r2SCAN+rVV10 gives ordered FeTe0.5Se1.5 (space group Pm, no. 6) an average volume per atom of 17.5 A^3/atom.
r2SCAN+rVV10 predicts that BaSrPb2Sn2 (space group P2/m) has a theoretical E_gap of 0.00 eV.